Computed values

N interstitial at the (011) twin boundary in MnP-type NiSi, areal solute density 1/0.66 nm⁻²
functional: r²SCAN
remark: not checked against measurements
segregation energy from an interstitial site in bulk NiSi (negative if bound) (most stable site): -0.48 eV